Computed values

formula, symmetry, case, functional, remark, result, measured
ordered Hf0.5Zr0.5Se2, "P-3m1, no. 164", [1-100]–[11-20] shear strain: +2.4%, PET-OMAD-S+D3(BJ) (machine-learned potential), -, lowest optical phonon at the zone centre (negative if imaginary) 34.59 cm⁻¹, -
Pt5PdGe2Si, "Pm, no. 6", -, MACE-MPA-0 (machine-learned potential), -, lowest optical phonon at the zone centre (negative if imaginary) -30.69 cm⁻¹, -
Sn3SSeTe, "P3m1, no. 156", -, SevenNet-l3i5 (machine-learned potential), -, lowest optical phonon at the zone centre (negative if imaginary) 43.57 cm⁻¹, -
KScF4, I-4m2, -, PET-MAD-S 1.6 (machine-learned potential), -, lowest optical phonon at the zone centre (negative if imaginary) -158.5 cm⁻¹, -
ordered AlP0.5Sb0.5, "R3m, no. 160", -1.6% equibiaxial strain in (11-20), PET-OMAD-S (machine-learned potential), -, lowest optical phonon at the zone centre (negative if imaginary) 62.93 cm⁻¹, -
cubic diamond (carbon), -, [110] axis strained uniaxially by -1%, PBEsol, -, lowest optical phonon at the zone centre (negative if imaginary) 1306 cm⁻¹; mean electronic relative permittivity 5.862; long-wavelength refractive index (mean over directions) 2.421, "unstrained C (diamond, Fd-3m): electronic permittivity 5.66 (square of refractive index), refractive index 2.42 (average index)"
Fe2CoPt, "Pmm2, no. 25", -, MACE-MPA-0 (machine-learned potential), doubtful: it relaxed to a cell whose proportions differ from the given one's by over 8%, lowest optical phonon at the zone centre (negative if imaginary) 66.72 cm⁻¹, -
GeHfO2S, "P4/mmm, no. 123", -, SevenNet-0 (machine-learned potential), -, lowest optical phonon at the zone centre (negative if imaginary) -204.2 cm⁻¹, -